At the PET-OMAD-S (machine-learned potential) level, a (001)-oriented surface of pyrite-type palladium diselenide (12.5 Å thin film) shows a surface energy of 0.31 J/m². According to PBE, a (010)-oriented surface of ordered Zr0.5Ti0.5C [Pmmn, #59] (4.5 Å thin film) (remark: doubtful: it includes the strain energy of another functional's geometry) has a surface energy of 1.57 J/m². According to PW91, a (110)-oriented surface of FePtGa2 [P4/mmm, #123] (6.3 Å thin film) (remark: doubtful: it includes the strain energy of another functional's geometry) has a surface energy of 1.16 J/m². According to r2SCAN+SOC, a (0001)-oriented surface of Li2AuP [P6_3/mmc, #194] (11.7 Å thin film) has a surface energy of 0.44 J/m². According to PBEsol, the (010) surface of HfTiSi4 [Amm2] (5.4 Å film) has a surface energy of 2.27 J/m². At the PBE level, a (100)-oriented surface of FeCoAs2 [Pmn2_1, #31] (10.2 Å thin film) (remark: doubtful: it includes the strain energy of another functional's geometry) shows a surface energy of 1.94 J/m². According to vdW-DF-cx, a (100)-oriented surface of Ir2NiSi6 [I4/mmm, #139] (5.9 Å thin film) (remark: doubtful: it includes the strain energy of another functional's geometry) has a surface energy of 1.78 J/m². According to PBEsol, a (100)-oriented surface of LaPd2Ge2 [I4/mmm, #139] (4.3 Å thin film) has a surface energy of 1.29 J/m². At the PBE level, the (001) surface of tetragonal scheelite BiVO4 [I41/a] (5.8 Å film) (remark: doubtful: it includes the strain energy of another functional's geometry) shows a surface energy of 0.39 J/m². At the LDA level, a (10-10)-oriented surface of wurtzite aluminum monophosphide [P6_3mc, #186] (13.4 Å thin film) shows a surface energy of 0.98 J/m². According to CHGNet 0.3.0 (machine-learned potential), a (110)-oriented surface of chalcopyrite CuTlSe2 (8.3 Å thin film) has a surface energy of 0.14 J/m². According to PBE+D3(BJ), a (001)-oriented surface of clinopyroxene magnesium metagermanate [C2/c, #15] (10.3 Å thin film) (remark: doubtful: it includes the strain energy of another functional's geometry) has a surface energy of 1.47 J/m². According to PBE, the (010) surface of γ-CsPbI3 [Pnma] (4.9 Å film) has a surface energy of 0.08 J/m². At the MS2 level, a (110)-oriented surface of indium monoantimonide (11.5 Å thin film) (remark: doubtful: it includes the strain energy of another functional's geometry) shows a surface energy of 0.46 J/m². According to rSCAN, a (111)-oriented surface of vacancy-ordered double perovskite rubidium hexachlorostannate(IV) (17.5 Å thin film) (remark: doubtful: it includes the strain energy of another functional's geometry) has a surface energy of 0.08 J/m². At the r2SCAN level, a (001)-oriented surface of tetragonal dicopper sulfide (10.4 Å thin film) shows a surface energy of 0.54 J/m². At the PET-OMat-S (machine-learned potential) level, the (100) surface of In3PAsSb [Imm2] (8.7 Å film) shows a surface energy of 0.41 J/m². At the LDA level, a (10-10)-oriented surface of beta-diplatinum silicide (22.5 Å thin film) (remark: doubtful: it includes the strain energy of another functional's geometry) shows a surface energy of 2.10 J/m². According to AM05, a (001)-oriented surface of ordered Hf0.25Zr0.75O2 [Immm, #71] (10.4 Å thin film) (remark: doubtful: it includes the strain energy of another functional's geometry) has a surface energy of 1.08 J/m². According to PBE+D3, the (100) surface of α-MgH2 [P42/mnm] (13.5 Å film) (remark: doubtful: it includes the strain energy of another functional's geometry) has a surface energy of 0.79 J/m². According to r2SCAN, a (010)-oriented surface of Ti3CrN4 [C2/m, #12] (4.4 Å thin film) (remark: doubtful: it includes the strain energy of another functional's geometry) has a surface energy of 3.03 J/m². According to PET-MAD-S 1.6 (machine-learned potential), the (10-10) surface of NbMo2 [P-3m1] (7.9 Å film) (remark: doubtful: the cells may differ in a second way, such as a distortion that only some of them made, so their differences needn't come from the stated change) has a surface energy of 2.39 J/m². At the revPBE level, a (010)-oriented surface of gold monoselenide [C2/m, #12] (3.7 Å thin film) (remark: doubtful: it includes the strain energy of another functional's geometry) shows a surface energy of 0.73 J/m². At the PET-OMAD-S (machine-learned potential) level, a (110)-oriented surface of ScPdZnAl [F-43m, #216] (11.3 Å thin film) shows a surface energy of 1.30 J/m². At the PET-MAD-S 1.6 (machine-learned potential) level, a (010)-oriented surface of ordered W0.5Mo0.5 [Cmmm, #65] (9.0 Å thin film) shows a surface energy of 3.25 J/m². At the PET-OMat-S (machine-learned potential) level, a (11-20)-oriented surface of ordered Cd0.5Hg0.5S [R3m, #160] (6.3 Å thin film) shows a surface energy of 0.29 J/m². According to r2SCAN, the (110) surface of CoPd [Pmmm] (6.4 Å film) (remark: doubtful: it includes the strain energy of another functional's geometry) has a surface energy of 1.67 J/m². At the r2SCAN level, a (11-20)-oriented surface of CaMg2Bi2 [P-3m1, #164] (9.5 Å thin film) (remark: doubtful: it includes the strain energy of another functional's geometry) shows a surface energy of 0.61 J/m². At the MACE-MPA-0 (machine-learned potential) level, a (11-20)-oriented surface of C2Si [P3m1, #156] (4.4 Å thin film) shows a surface energy of 1.39 J/m². At the MACE-MPA-0 (machine-learned potential) level, the (11-20) surface of SnGeSeTe [R3m] (14.9 Å film) shows a surface energy of 0.27 J/m². According to SevenNet-l3i5 (machine-learned potential), the (110) surface of FeAl [Pm-3m] (6.1 Å film) has a surface energy of 1.73 J/m². At the PET-OMat-S (machine-learned potential) level, a (111)-oriented surface of K2PtCl6-type rubidium hexachlorotitanate(IV) (5.9 Å thin film) shows a surface energy of 0.05 J/m².